Calculated properties

We ran DFT (LDA) on RbKCaPbO4 in P2/m (remark: doubtful: it includes the strain energy of another functional's geometry) and found that its ΔE_mix vs. P2/m K2CaPbO4 and P2/m Rb2CaPbO4 is 18.72 meV/atom.